At the r2SCAN+rVV10 level, Li₂MoTe₄ (I4̄2m, no. 121) shows an a of 6.455 Å, a c-axis length of 10.94 Å, a mass per unit volume of 4.519 g/cc, an average nearest-neighbor distance of 2.601 Å, a shortest center-to-vertex distance in the Mo coordination polyhedron of 2.539 Å and a maximum distance from Mo to its first-shell neighbors of 2.539 Å.
According to DFT-r2SCAN, V3RhPt4 (Amm2) (at 4 GPa) has an a of 4.364 Å, a lattice parameter b of 5.383 Å, a c-axis length of 9.496 Å, a mass per unit volume of 15.43 g/cc, an average nearest-neighbor distance of 2.658 Å and a shortest center-to-vertex distance in the Pt coordination polyhedron of 2.649 Å.